Relaxed structures from a DFT study of F substituting for O at the (101) twin boundary in monoclinic HfO2

They can include metastable forms and reference structures, such as a clean host or a free molecule. Learned potentials proposed many of the starting structures, and made any amorphous part.

A periodic cell (FHf80O159, charge +1), relaxed in r2SCAN:
240
Lattice="5.1817 7.9432 0 -5.1817 7.9432 0 0 0 33.8204" pbc="T T T"
Hf -2.725 7.964 0.125
Hf 2.457 7.963 0.125
O -3.847 5.998 0.189
O 1.334 5.998 0.189
O -1.053 9.142 0.307
O 4.129 9.141 0.307
O -1.608 6.887 1.5
O 3.574 6.887 1.5
O 1.236 3.825 1.567
Hf -0.201 5.446 1.625
O 1.236 11.768 1.567
Hf -0.2 13.389 1.625
Hf 0.188 2.001 1.737
Hf 0.188 9.944 1.737
O -1.383 3.699 1.827
O -1.382 11.642 1.827
O -3.627 8.41 1.91
O 1.555 8.41 1.91
O -1.005 8.956 3.132
O 4.176 8.957 3.133
O 1.262 5.872 3.157
O 1.263 13.814 3.158
Hf 2.373 4.042 3.441
Hf -2.377 7.47 3.353
Hf 2.804 7.47 3.353
Hf 2.374 11.985 3.443
O 0.961 2.58 3.683
O -1.263 5.657 3.659
O 0.962 10.523 3.683
O -1.263 13.6 3.659
O -1.658 3.021 4.809
O -3.869 7.914 4.836
O 1.313 7.913 4.835
O -1.658 10.962 4.806
Hf -0.228 1.591 5.016
Hf -0.226 9.531 5.016
Hf 0.21 6.093 5.126
Hf 0.211 14.037 5.127
O -1.343 7.706 5.328
O 3.839 7.707 5.329
O 1.676 4.699 5.358
O 1.675 12.642 5.36
O 1.256 2.027 6.523
O -0.904 5.031 6.5
O 1.257 9.97 6.524
O -0.9 12.972 6.498
Hf -2.376 3.643 6.707
Hf -2.372 11.584 6.699
Hf -2.82 8.152 6.806
Hf 2.364 8.15 6.808
O -1.265 9.758 7.013
O 3.913 9.761 7.015
O -4.294 6.77 7.055
O 0.885 6.772 7.052
O 1.325 4.084 8.197
O -1.716 7.072 8.175
O 3.47 7.063 8.175
O 1.328 12.027 8.208
Hf -0.232 5.702 8.39
Hf -0.221 13.635 8.392
Hf 0.211 2.258 8.484
Hf 0.217 10.2 8.485
O -1.335 3.869 8.711
O -3.492 8.82 8.735
O 1.696 8.82 8.735
O -1.336 11.805 8.698
O -3.934 6.128 9.908
O 1.248 6.136 9.887
O -0.883 9.118 9.861
O 4.287 9.117 9.857
Hf 2.354 4.312 10.133
Hf 2.806 7.741 10.068
Hf -2.377 7.758 10.072
Hf -2.814 4.315 10.177
O 0.899 2.911 10.401
O -1.278 5.934 10.397
O 0.903 10.864 10.409
O -1.273 13.853 10.399
O -1.706 11.185 11.52
O -1.685 3.255 11.555
O -3.841 8.172 11.591
O 1.342 8.184 11.581
Hf -0.218 1.855 11.75
Hf -0.206 9.82 11.76
Hf 0.203 6.381 11.864
Hf 0.216 14.294 11.867
O 1.616 4.918 12.062
O -1.303 8.004 12.095
O 3.874 7.961 12.081
O 1.634 12.86 12.112
O 1.256 2.292 13.236
O -0.969 5.383 13.231
O 1.272 10.204 13.263
O -0.953 13.275 13.283
Hf -2.371 3.91 13.446
Hf -2.434 11.866 13.362
Hf 2.393 8.403 13.529
Hf -2.788 8.453 13.542
O -1.262 2.076 13.754
O -4.15 6.945 13.78
O 1.034 6.906 13.77
O -1.266 10.09 13.772
O -1.519 7.525 15.004
O 3.66 7.492 15.002
O 1.451 4.221 15.094
O 1.334 12.175 15.079
Hf -0.188 5.963 15.165
Hf -0.115 13.96 15.156
Hf 0.197 2.498 15.279
O -1.228 4.131 15.345
Hf 0.26 10.37 15.28
O -3.575 9.01 15.406
O 1.608 8.953 15.412
F -1.221 12.072 15.377
O 1.078 6.706 16.608
O -4.109 6.769 16.61
O -1.331 9.946 16.698
O 3.848 9.88 16.72
Hf 2.741 7.895 16.795
Hf -2.445 7.954 16.787
Hf -2.445 3.956 17.056
O -1.34 5.944 17.094
Hf -2.523 11.914 17.116
O -1.318 13.826 17.07
O 1.033 2.78 17.231
O 1.073 10.702 17.208
O 1.588 5.025 18.445
O 1.601 12.964 18.402
O -1.225 8.12 18.466
O 3.952 8.071 18.478
Hf 0.188 6.49 18.558
Hf 0.21 14.411 18.572
Hf -0.195 1.962 18.678
O -3.794 8.221 18.737
O 1.389 8.214 18.726
Hf -0.178 9.936 18.666
O -1.55 3.512 18.822
O -1.58 11.438 18.841
O 1.005 2.955 20.05
O 1.01 10.908 20.043
O 3.911 6.036 20.067
O -1.274 6.061 20.058
Hf 2.366 4.45 20.323
Hf -2.806 4.455 20.287
Hf -2.376 7.896 20.378
Hf 2.8 7.874 20.381
O -3.929 6.261 20.56
O 1.251 6.266 20.577
O -0.949 9.336 20.594
O 4.217 9.335 20.594
O -1.315 4.01 21.74
O -3.537 8.899 21.721
O 1.649 8.899 21.719
O -1.317 11.945 21.753
Hf 0.218 2.389 21.955
Hf 0.224 10.332 21.956
Hf -0.221 5.837 22.067
Hf -0.214 13.771 22.068
O 1.336 4.212 22.246
O 1.34 12.157 22.236
O -1.692 7.221 22.27
O 3.493 7.214 22.271
O -1.266 1.949 23.431
O -4.28 6.888 23.412
O 0.9 6.89 23.414
O -1.263 9.889 23.435
Hf -2.815 8.282 23.647
Hf 2.368 8.281 23.645
Hf -2.371 3.774 23.747
Hf -2.368 11.713 23.754
O 1.258 2.157 23.924
O 1.259 10.101 23.923
O -0.89 5.15 23.966
O -0.888 13.091 23.968
O 1.696 4.848 25.087
O -1.334 7.834 25.115
O 3.849 7.835 25.113
O 1.696 12.791 25.085
Hf 0.218 6.23 25.332
Hf 0.219 14.174 25.332
Hf -0.223 1.721 25.423
Hf -0.221 9.662 25.423
O -1.706 3.099 25.647
O -3.852 8.055 25.616
O 1.33 8.055 25.616
O -1.706 11.04 25.65
O 0.889 2.798 26.767
O -1.263 5.788 26.808
O 0.89 10.741 26.767
O -1.263 13.732 26.808
Hf 2.365 4.179 27.009
Hf 2.365 12.121 27.007
Hf -2.372 7.612 27.108
Hf 2.81 7.612 27.108
O 1.259 5.999 27.298
O -0.901 9 27.32
O 4.28 9.001 27.32
O 1.259 13.942 27.297
O -1.342 3.734 28.492
O -3.503 8.67 28.46
O 1.679 8.67 28.461
O -1.342 11.677 28.493
Hf 0.212 2.12 28.687
Hf 0.213 10.063 28.687
Hf -0.226 5.56 28.797
Hf -0.226 13.503 28.797
O 1.313 3.942 28.985
O -1.655 6.992 29.013
O 3.527 6.992 29.013
O 1.314 11.885 28.985
O -4.221 6.551 30.137
O 0.96 6.551 30.137
O -1.261 9.628 30.162
O 3.921 9.628 30.162
Hf -2.808 8.011 30.371
Hf 2.374 8.011 30.371
Hf -2.376 11.44 30.46
Hf 2.805 11.441 30.46
O -1.008 4.986 30.687
O -3.918 9.843 30.663
O 1.264 9.843 30.663
O -1.008 12.93 30.687
O 1.554 4.438 31.91
O 1.554 12.381 31.91
O -1.385 7.671 31.997
O 3.797 7.671 31.996
Hf 0.187 5.972 32.076
Hf 0.186 13.915 32.076
Hf -0.202 1.473 32.187
Hf -0.201 9.416 32.187
O -1.608 2.915 32.319
O -3.948 7.796 32.251
O 1.234 7.796 32.252
O -1.607 10.858 32.319
O -1.053 5.168 33.513
O -1.052 13.111 33.513
O -3.847 9.967 33.631
O 1.335 9.968 33.631
Hf 2.458 3.991 33.687
Hf 2.457 11.934 33.688

A periodic cell (FHf80O159, charge +1), relaxed in r2SCAN:
240
Lattice="5.1817 7.9432 0 -5.1817 7.9432 0 0 0 33.8204" pbc="T T T"
O -3.87 5.993 0.234
O 1.312 5.994 0.234
Hf -2.746 7.959 0.169
Hf 2.435 7.96 0.169
O -1.075 9.138 0.353
O 4.106 9.138 0.352
O -1.629 6.883 1.545
O 3.552 6.883 1.545
O 1.215 3.82 1.612
O 1.215 11.763 1.612
Hf -0.222 5.441 1.669
Hf -0.222 13.384 1.669
Hf 0.167 1.996 1.78
Hf 0.167 9.939 1.782
O -1.404 3.694 1.872
O -1.404 11.637 1.872
O -3.649 8.404 1.955
O 1.532 8.404 1.956
O 1.241 5.865 3.204
O -1.026 8.951 3.179
O 4.154 8.951 3.177
O 1.241 13.808 3.204
Hf -2.398 7.465 3.398
Hf 2.783 7.464 3.398
Hf 2.353 4.035 3.486
Hf 2.353 11.98 3.486
O 0.941 2.572 3.727
O -1.285 5.651 3.705
O 0.942 10.516 3.728
O -1.285 13.594 3.705
O -1.677 3.016 4.853
O -3.889 7.906 4.881
O 1.292 7.905 4.883
O -1.677 10.958 4.853
Hf -0.249 1.582 5.056
Hf -0.247 9.526 5.061
Hf 0.19 6.085 5.172
Hf 0.191 14.03 5.171
O 1.653 4.688 5.404
O -1.362 7.699 5.375
O 3.819 7.699 5.373
O 1.653 12.633 5.404
O -0.925 5.024 6.548
O -0.922 12.967 6.546
O 1.238 2.018 6.567
O 1.238 9.962 6.572
Hf -2.39 11.58 6.749
Hf 2.785 11.578 6.749
Hf -2.838 8.141 6.851
Hf 2.341 8.141 6.852
O -4.308 6.757 7.098
O 0.873 6.753 7.098
O -1.287 9.753 7.06
O 3.895 9.752 7.056
O 1.309 4.07 8.249
O -1.72 7.071 8.221
O 3.453 7.061 8.217
O 1.308 12.02 8.252
Hf -0.244 5.683 8.438
Hf -0.245 13.629 8.437
Hf 0.203 2.257 8.506
Hf 0.197 10.194 8.532
O -1.352 3.855 8.752
O -3.522 8.8 8.778
O 1.654 8.791 8.78
O -1.353 11.799 8.752
O -3.944 6.127 9.945
O 1.243 6.103 9.95
O -0.926 9.134 9.91
O 4.239 9.122 9.881
Hf -2.386 7.743 10.111
Hf 2.767 7.711 10.114
Hf 2.355 4.288 10.225
Hf 2.342 12.252 10.212
O 0.896 2.88 10.445
O -1.284 5.915 10.433
O -1.282 13.85 10.434
O 0.897 10.841 10.451
O -1.711 3.246 11.583
O -3.856 8.178 11.646
O 1.315 8.16 11.632
O -1.672 11.217 11.609
Hf -0.295 1.827 11.716
Hf -0.218 9.796 11.806
Hf 0.206 6.339 11.918
Hf 0.217 14.302 11.906
O -1.307 7.962 12.119
O 3.835 7.961 12.102
O 1.619 12.847 12.146
O 1.614 4.886 12.156
F 1.321 2.3 13.135
O -0.999 5.371 13.278
O 1.264 10.209 13.304
O -0.986 13.355 13.283
Hf -2.391 3.894 13.493
Hf -2.33 11.909 13.499
Hf -2.756 8.318 13.598
Hf 2.36 8.393 13.603
O -1.183 2.074 13.765
O -4.159 6.892 13.823
O 1.006 6.9 13.827
O -1.301 10.029 13.789
O -1.568 7.468 15.048
O 1.335 4.167 15.087
O 3.626 7.497 15.058
O 1.354 12.19 15.122
Hf -0.202 5.914 15.214
Hf -0.194 13.899 15.232
O -3.593 9.053 15.334
Hf 0.181 10.439 15.325
Hf 0.102 2.472 15.446
O -1.277 4.109 15.403
O -1.253 12.081 15.394
O 1.586 8.988 15.462
O 1.041 6.701 16.636
O -4.167 6.808 16.649
O -1.372 9.891 16.747
Hf 2.687 7.898 16.849
Hf -2.492 7.965 16.833
O 3.804 9.891 16.798
Hf -2.511 3.978 17.105
O -1.379 5.94 17.131
Hf -2.485 11.895 17.092
O 3.819 5.924 17.153
O 1.046 2.721 17.294
O 1.012 10.726 17.256
O 1.557 5.006 18.451
O -1.268 8.098 18.513
O 3.911 8.097 18.537
O 1.563 12.987 18.451
Hf 0.16 6.463 18.596
Hf 0.167 14.431 18.617
Hf -0.213 9.918 18.711
Hf -0.226 1.976 18.756
O -3.826 8.224 18.791
O 1.351 8.202 18.758
O -1.586 3.523 18.865
O -1.586 11.447 18.857
O 0.98 2.956 20.105
O 3.881 6.045 20.112
O -1.301 6.051 20.107
O 0.987 10.899 20.082
Hf 2.344 4.449 20.329
Hf -2.839 4.456 20.334
Hf -2.405 7.886 20.423
Hf 2.768 7.876 20.426
O -3.958 6.262 20.614
O 1.225 6.257 20.604
O -0.985 9.339 20.633
O 4.188 9.339 20.655
O -1.346 4.007 21.787
O -3.563 8.898 21.767
O 1.612 8.892 21.762
O -1.344 11.946 21.785
Hf 0.197 2.392 22.012
Hf 0.193 10.333 21.995
Hf -0.244 5.83 22.107
Hf -0.245 13.771 22.109
O 1.312 4.215 22.285
O -1.714 7.219 22.315
O 3.463 7.216 22.315
O 1.31 12.153 22.279
O -4.307 6.886 23.456
O 0.875 6.886 23.456
O -1.291 9.89 23.475
O 3.889 9.891 23.48
Hf -2.841 8.278 23.688
Hf 2.339 8.28 23.688
Hf -2.398 3.772 23.79
Hf -2.395 11.715 23.79
O 1.231 2.157 23.97
O -0.916 5.147 24.008
O 1.231 10.1 23.965
O -0.916 13.09 24.009
O 1.67 4.845 25.13
O 1.669 12.789 25.129
O -1.359 7.833 25.157
O 3.821 7.832 25.158
Hf 0.192 6.227 25.372
Hf 0.192 14.171 25.374
Hf -0.25 1.718 25.468
Hf -0.249 9.662 25.464
O -1.731 3.099 25.692
O -3.878 8.052 25.66
O 1.304 8.053 25.659
O -1.731 11.04 25.691
O 0.864 2.795 26.812
O 0.864 10.738 26.81
O -1.289 5.786 26.851
O -1.289 13.729 26.851
Hf 2.34 4.175 27.049
Hf 2.339 12.119 27.05
Hf -2.397 7.61 27.15
Hf 2.784 7.609 27.151
O 1.234 5.996 27.341
O 1.234 13.939 27.341
O -0.928 9 27.363
O 4.253 8.999 27.364
O -1.367 3.732 28.537
O -3.529 8.666 28.505
O 1.653 8.666 28.505
O -1.366 11.675 28.536
Hf 0.188 2.117 28.73
Hf 0.188 10.06 28.729
Hf -0.251 5.557 28.84
Hf -0.251 13.5 28.84
O 1.289 3.939 29.03
O 1.289 11.882 29.029
O -1.679 6.99 29.056
O 3.502 6.989 29.056
O -4.246 6.547 30.182
O 0.936 6.547 30.182
O -1.285 9.625 30.206
O 3.897 9.625 30.206
Hf -2.832 8.008 30.413
Hf 2.349 8.008 30.414
Hf -2.4 11.437 30.503
Hf 2.781 11.437 30.503
O -1.033 4.984 30.732
O -3.942 9.839 30.707
O 1.24 9.839 30.707
O -1.033 12.927 30.732
O 1.53 4.434 31.954
O -1.409 7.669 32.042
O 3.772 7.668 32.041
O 1.53 12.377 31.955
Hf 0.163 5.968 32.119
Hf 0.164 13.911 32.119
Hf -0.225 1.469 32.23
Hf -0.225 9.413 32.231
O -3.971 7.792 32.296
O 1.21 7.792 32.296
O -1.63 2.912 32.363
O -1.63 10.855 32.363
O -1.075 5.165 33.558
O -1.075 13.107 33.558
O 1.313 2.019 33.676
Hf 2.435 3.986 33.731
O 1.313 9.962 33.677
Hf 2.435 11.929 33.732

A periodic cell (FHf80O159, charge +1), relaxed in r2SCAN:
240
Lattice="5.1817 7.9432 0 -5.1817 7.9432 0 0 0 33.8204" pbc="T T T"
O -3.859 5.992 0.231
O 1.322 5.993 0.231
Hf -2.736 7.959 0.172
Hf 2.446 7.96 0.172
O -1.064 9.137 0.349
O 4.117 9.137 0.349
O -1.621 6.884 1.545
O 3.561 6.883 1.545
O 1.222 3.82 1.611
O 1.222 11.763 1.611
Hf -0.214 5.441 1.672
Hf -0.214 13.384 1.672
Hf 0.174 1.996 1.785
Hf 0.174 9.939 1.785
O -1.398 3.696 1.867
O -1.398 11.64 1.867
O -3.641 8.405 1.952
O 1.541 8.405 1.952
O 1.249 5.866 3.202
O -1.022 8.953 3.177
O 4.16 8.953 3.177
O 1.249 13.809 3.202
Hf -2.392 7.464 3.402
Hf 2.79 7.465 3.402
Hf 2.359 4.036 3.491
Hf 2.359 11.979 3.491
O 0.946 2.574 3.727
O -1.277 5.651 3.703
O 0.946 10.517 3.727
O -1.277 13.595 3.704
O -1.672 3.015 4.853
O -3.884 7.906 4.881
O 1.298 7.907 4.88
O -1.671 10.958 4.854
Hf -0.242 1.583 5.064
Hf -0.242 9.526 5.065
Hf 0.196 6.086 5.175
Hf 0.195 14.029 5.177
O 1.66 4.691 5.404
O -1.358 7.701 5.373
O 3.824 7.701 5.373
O 1.66 12.633 5.404
O -0.921 5.024 6.545
O -0.92 12.967 6.547
O 1.241 2.019 6.569
O 1.241 9.962 6.57
Hf -2.39 11.577 6.756
Hf 2.791 11.576 6.755
Hf -2.835 8.143 6.856
Hf 2.347 8.143 6.857
O -4.308 6.76 7.1
O 0.873 6.76 7.098
O -1.282 9.753 7.059
O 3.899 9.753 7.059
O -1.724 7.065 8.22
O 3.458 7.064 8.22
O 1.31 4.074 8.251
O 1.309 12.016 8.253
Hf -0.244 5.685 8.437
Hf -0.243 13.628 8.443
Hf 0.198 2.251 8.534
Hf 0.198 10.192 8.536
O -1.354 3.856 8.752
O -3.507 8.81 8.781
O 1.673 8.807 8.782
O -1.352 11.798 8.754
O -3.944 6.121 9.946
O 1.236 6.121 9.941
O -0.913 9.114 9.906
O 4.271 9.113 9.902
Hf -2.395 7.737 10.117
Hf 2.793 7.736 10.118
Hf 2.346 4.299 10.22
Hf 2.343 12.244 10.218
O -1.287 5.911 10.433
O -1.287 13.855 10.435
O 0.883 2.905 10.456
O 0.886 10.842 10.457
O -1.711 3.238 11.594
O -3.866 8.177 11.63
O 1.315 8.166 11.634
O -1.704 11.19 11.599
Hf -0.241 1.847 11.801
Hf -0.24 9.792 11.803
Hf 0.204 6.357 11.889
Hf 0.198 14.298 11.915
O 1.615 4.913 12.144
O -1.336 7.967 12.126
O 3.838 7.965 12.123
O 1.607 12.846 12.146
O 1.231 2.285 13.305
O -1.008 5.36 13.259
O 1.237 10.202 13.316
O -0.988 13.314 13.28
Hf -2.429 3.871 13.479
Hf -2.395 11.856 13.486
Hf -2.83 8.417 13.577
Hf 2.352 8.394 13.592
O -1.294 2.054 13.796
O -4.189 6.923 13.823
O 0.987 6.895 13.821
O -1.29 10.017 13.801
O -1.571 7.469 15.042
O 3.619 7.489 15.046
O 1.338 4.267 15.12
Hf -0.264 5.891 15.108
O 1.342 12.179 15.122
Hf -0.199 13.881 15.205
Hf 0.194 2.497 15.289
Hf 0.173 10.432 15.316
O -1.292 4.091 15.363
O -1.267 12.063 15.397
O 1.544 8.944 15.488
O -3.589 8.999 15.458
O -4.12 6.731 16.643
F 1.113 6.696 16.557
O 3.843 9.86 16.746
Hf -2.467 7.932 16.818
Hf 2.809 8.016 16.836
O -1.349 9.883 16.769
Hf -2.482 3.961 17.084
O -1.236 5.909 17.119
O 3.831 5.961 17.142
Hf -2.477 11.9 17.083
O 1.034 2.788 17.244
O 1.049 10.718 17.261
O 1.581 5.07 18.413
O 1.628 12.992 18.45
O -1.238 8.077 18.517
O 3.973 8.12 18.543
Hf 0.202 14.422 18.589
Hf -0.165 1.995 18.717
Hf 0.145 6.448 18.674
O 1.389 8.155 18.681
Hf -0.207 9.918 18.691
O -1.561 3.504 18.846
O -3.796 8.226 18.771
O -1.567 11.461 18.852
O 1.012 2.977 20.082
O -1.274 6.045 20.12
O 3.903 6.056 20.095
O 1.005 10.891 20.066
Hf -2.82 4.435 20.325
Hf 2.376 4.468 20.319
Hf -2.397 7.892 20.424
Hf 2.807 7.893 20.411
O -3.931 6.255 20.602
O 1.241 6.265 20.61
O -0.968 9.339 20.619
O 4.213 9.359 20.642
O 1.63 8.892 21.744
O -1.325 4.011 21.784
O -3.547 8.906 21.755
O -1.326 11.953 21.768
Hf 0.212 2.402 22
Hf 0.21 10.331 21.986
Hf -0.224 5.832 22.125
Hf -0.221 13.777 22.099
O 1.334 4.22 22.275
O -1.696 7.226 22.31
O 3.489 7.228 22.296
O 1.326 12.148 22.268
O -4.285 6.889 23.446
O -1.273 1.953 23.47
O 0.899 6.889 23.456
O -1.274 9.896 23.464
Hf -2.823 8.285 23.686
Hf 2.362 8.284 23.68
Hf -2.383 3.773 23.788
Hf -2.378 11.721 23.785
O 1.249 2.161 23.96
O -0.899 5.15 24.009
O 1.25 10.097 23.953
O -0.899 13.097 23.995
O 1.686 4.848 25.123
O -1.341 7.838 25.149
O 3.84 7.837 25.146
O 1.682 12.789 25.12
Hf 0.212 6.234 25.379
Hf 0.208 14.176 25.369
Hf -0.232 1.724 25.463
Hf -0.23 9.666 25.461
O -1.717 3.1 25.684
O -3.861 8.055 25.651
O 1.322 8.057 25.654
O -1.713 11.045 25.682
O 0.882 2.798 26.805
O -1.274 5.79 26.845
O 0.882 10.74 26.804
O -1.273 13.734 26.842
Hf 2.357 4.178 27.047
Hf 2.355 12.122 27.048
Hf 2.801 7.614 27.149
Hf -2.382 7.614 27.15
O 1.25 5.998 27.336
O 1.249 13.941 27.333
O -0.912 9.003 27.356
O 4.271 9.002 27.356
O -1.352 3.735 28.53
O -3.515 8.669 28.499
O 1.667 8.669 28.499
O -1.351 11.679 28.529
Hf 0.202 2.121 28.729
Hf 0.202 10.064 28.728
Hf -0.236 5.56 28.841
Hf -0.235 13.504 28.839
O 1.304 3.94 29.024
O 1.304 11.884 29.023
O -1.665 6.993 29.051
O 3.517 6.992 29.05
O -4.23 6.549 30.177
O 0.952 6.549 30.178
O -1.272 9.629 30.199
O 3.909 9.628 30.2
Hf -2.818 8.011 30.414
Hf 2.364 8.011 30.414
Hf -2.387 11.441 30.503
Hf 2.795 11.44 30.504
O -1.017 4.985 30.727
O -3.929 9.84 30.702
O 1.253 9.84 30.702
O -1.017 12.928 30.726
O 1.543 4.436 31.951
O -1.394 7.67 32.034
O 3.788 7.67 32.034
O 1.543 12.379 31.951
Hf 0.177 5.97 32.121
Hf 0.176 13.913 32.12
Hf -0.211 1.472 32.232
Hf -0.211 9.415 32.232
O -3.957 7.793 32.294
O 1.225 7.793 32.294
O -1.618 2.914 32.36
O -1.618 10.857 32.36
O -1.065 5.168 33.554
O -1.065 13.111 33.554
Hf 2.445 3.988 33.734
O -3.859 9.965 33.673
O 1.323 9.965 33.673
Hf 2.445 11.931 33.734

A periodic cell (FHf80O159, charge +1), relaxed in r2SCAN:
240
Lattice="5.1817 7.9432 0 -5.1817 7.9432 0 0 0 33.8204" pbc="T T T"
Hf -2.736 7.965 0.11
Hf 2.445 7.965 0.111
O -3.86 6 0.178
O 1.322 6 0.177
O -1.065 9.145 0.297
O 4.117 9.144 0.296
O -1.619 6.89 1.489
O 3.563 6.889 1.489
O 1.228 3.826 1.556
Hf -0.211 5.447 1.611
O 1.227 11.769 1.556
Hf -0.211 13.391 1.612
Hf 0.178 2.003 1.724
Hf 0.177 9.946 1.725
O -1.391 3.701 1.819
O -1.391 11.645 1.82
O -3.637 8.412 1.899
O 1.545 8.412 1.9
O 1.252 5.873 3.147
O -1.014 8.96 3.125
O 4.169 8.959 3.124
O 1.252 13.817 3.149
Hf -2.388 7.475 3.341
Hf 2.795 7.475 3.342
Hf 2.365 4.045 3.432
Hf 2.363 11.989 3.431
O 0.952 2.584 3.673
O -1.274 5.661 3.65
O 0.952 10.527 3.674
O -1.274 13.605 3.653
O -1.671 3.022 4.8
O -3.878 7.917 4.827
O 1.305 7.919 4.825
O -1.666 10.967 4.801
Hf -0.237 1.596 5.005
Hf -0.235 9.538 5.007
Hf 0.204 6.099 5.109
Hf 0.2 14.042 5.118
O 1.667 4.703 5.35
O -1.351 7.712 5.321
O 3.829 7.712 5.324
O 1.662 12.644 5.353
O 1.247 2.033 6.515
O -0.911 5.033 6.484
O 1.248 9.969 6.524
O -0.913 12.982 6.498
Hf -2.382 11.593 6.698
Hf 2.794 11.589 6.696
Hf -2.827 8.158 6.795
Hf 2.358 8.156 6.804
O -4.301 6.776 7.048
O 0.883 6.775 7.039
O -1.275 9.767 7.012
O 3.906 9.767 7.007
O 1.323 4.095 8.193
O -1.721 7.076 8.164
O 3.464 7.081 8.178
O 1.315 12.024 8.203
Hf -0.233 5.699 8.363
Hf -0.232 13.646 8.387
Hf 0.206 2.274 8.47
Hf 0.204 10.204 8.484
O -1.346 3.872 8.695
O -3.497 8.833 8.728
O 1.678 8.818 8.743
O -1.342 11.814 8.71
O 4.282 9.138 9.844
O -3.933 6.131 9.889
O 1.236 6.141 9.882
O -0.893 9.116 9.864
Hf -2.395 7.758 10.055
Hf 2.804 7.756 10.074
Hf 2.368 4.33 10.171
Hf 2.351 12.249 10.164
O 0.897 2.943 10.396
O -1.277 5.92 10.37
O 0.901 10.851 10.415
O -1.28 13.878 10.386
O -1.708 11.196 11.543
O -1.68 3.276 11.551
O -3.841 8.197 11.572
Hf -0.2 1.882 11.733
O 1.331 8.129 11.668
Hf 0.157 6.343 11.794
Hf -0.233 9.807 11.762
Hf 0.211 14.316 11.868
O 1.636 4.981 12.115
O -1.311 7.959 12.082
O 3.878 8.002 12.059
O 1.658 12.899 12.088
O 1.243 2.297 13.247
O 1.263 10.265 13.227
O -0.967 13.307 13.208
O -0.932 5.393 13.254
Hf -2.399 3.945 13.437
Hf -2.398 11.858 13.444
Hf -2.818 8.42 13.539
Hf 2.453 8.525 13.534
O -1.289 2.082 13.739
O -1.275 10.016 13.735
O -4.193 6.941 13.768
F 1.027 6.904 13.828
O -1.553 7.477 14.997
O 3.584 7.471 14.966
O 1.334 4.269 15.068
O 1.344 12.192 15.073
Hf -0.208 13.885 15.154
Hf 0.192 2.498 15.283
O -1.289 4.096 15.342
Hf -0.275 5.89 15.256
Hf 0.169 10.441 15.27
O -1.274 12.064 15.325
O -3.586 9.003 15.395
O 1.553 8.959 15.356
O -4.155 6.749 16.587
O 1.016 6.73 16.588
O -1.364 9.893 16.708
O 3.823 9.862 16.691
Hf -2.489 7.932 16.782
Hf 2.693 7.912 16.777
Hf -2.502 3.922 17.05
Hf -2.479 11.902 17.04
O -1.367 5.896 17.09
O 3.812 5.932 17.072
O 1.024 2.78 17.198
O 1.037 10.673 17.194
O 1.583 5.025 18.4
O 1.565 12.951 18.391
O -1.253 8.081 18.46
O 3.924 8.086 18.464
Hf 0.177 14.413 18.54
Hf 0.187 6.469 18.567
Hf -0.206 1.964 18.654
O -3.815 8.213 18.711
O 1.369 8.204 18.714
Hf -0.215 9.908 18.655
O -1.584 3.487 18.807
O -1.57 11.452 18.804
O 0.993 2.95 20.025
O 0.99 10.889 20.026
O -1.29 6.037 20.05
O 3.893 6.041 20.05
Hf -2.832 4.441 20.272
Hf 2.356 4.443 20.273
Hf -2.399 7.874 20.363
Hf 2.79 7.877 20.363
O -3.946 6.254 20.545
O 1.234 6.256 20.553
O -0.98 9.331 20.576
O 4.209 9.33 20.578
O -1.336 3.998 21.728
O -3.553 8.89 21.704
O 1.629 8.89 21.704
O -1.334 11.942 21.728
Hf 0.205 2.384 21.936
Hf 0.204 10.325 21.935
Hf -0.234 13.766 22.046
Hf -0.236 5.821 22.051
O 1.321 4.205 22.221
O 1.32 12.148 22.219
O -1.704 7.213 22.254
O 3.478 7.213 22.255
O -4.296 6.881 23.395
O 0.885 6.881 23.397
O -1.281 9.885 23.417
O 3.901 9.886 23.417
Hf -2.831 8.275 23.627
Hf 2.35 8.274 23.627
Hf -2.388 3.765 23.729
Hf -2.386 11.709 23.729
O 1.242 2.152 23.907
O 1.242 10.095 23.907
O -0.907 13.087 23.948
O -0.907 5.142 23.95
O 1.68 4.842 25.07
O -1.349 7.83 25.099
O 3.832 7.83 25.099
O 1.68 12.784 25.069
Hf 0.203 6.224 25.313
Hf 0.202 14.167 25.312
Hf -0.239 1.715 25.405
Hf -0.239 9.658 25.405
O -1.721 3.094 25.632
O -3.868 8.049 25.6
O 1.314 8.049 25.601
O -1.72 11.038 25.632
O 0.874 2.793 26.752
O -1.279 5.785 26.793
O 0.874 10.736 26.752
O -1.279 13.728 26.793
Hf 2.35 4.173 26.989
Hf 2.35 12.116 26.989
Hf -2.388 7.608 27.091
Hf 2.795 7.608 27.091
O 1.244 5.994 27.282
O -0.918 8.998 27.305
O 4.264 8.998 27.305
O 1.244 13.937 27.282
O -3.518 8.666 28.446
O 1.664 8.666 28.447
O -1.357 3.732 28.479
O -1.357 11.675 28.479
Hf 0.197 2.116 28.67
Hf 0.198 10.059 28.67
Hf -0.241 5.557 28.781
Hf -0.241 13.5 28.781
O 1.298 3.938 28.971
O -1.669 6.989 28.998
O 3.513 6.989 28.998
O 1.299 11.881 28.971
O -4.237 6.549 30.124
O 0.945 6.549 30.124
O -1.275 9.625 30.148
O 3.907 9.626 30.148
Hf -2.822 8.009 30.354
Hf 2.36 8.009 30.354
Hf -2.391 11.438 30.444
Hf 2.791 11.438 30.444
O -3.932 9.841 30.649
O 1.25 9.841 30.649
O -1.023 4.985 30.674
O -1.023 12.928 30.674
O 1.541 4.438 31.898
O 1.541 12.381 31.898
O -1.399 7.671 31.986
O 3.783 7.671 31.986
Hf 0.173 5.971 32.06
Hf 0.173 13.915 32.061
Hf -0.214 1.472 32.172
O -3.961 7.795 32.238
O 1.221 7.796 32.238
Hf -0.214 9.416 32.172
O -1.62 2.915 32.305
O -1.62 10.858 32.305
O -1.064 5.167 33.501
O -1.064 13.11 33.502
O -3.858 9.967 33.62
O 1.323 9.967 33.62
Hf 2.446 3.99 33.673
Hf 2.445 11.933 33.673
